Calculated properties

When the band of the bend of OH bonded to Si (mixed with the Si-O stretch of OH bonded to Si; motion of the slab's own bonds; the lower in wavenumber of 2 such; 2 modes per cell) at the reacting site after the step La-O-H* + HfCl4 → La-O-HfCl3* + HCl (earlier: LaCp3 binds at O-H and loses Cp as CpH, then H2O replaces the grafted group's Cp with OH, releasing CpH (twice)) on α-cristobalite SiO2(101) with 4.9 single silanols per nm² (1.6 nm² cell) is calculated with r2SCAN+rVV10 (remark: such values missed their lab check in r2SCAN+rVV10; the product may have lower forms; less sure, as it couples to atoms that were held), the intensity-weighted band centre (harmonic) is 851 cm-1.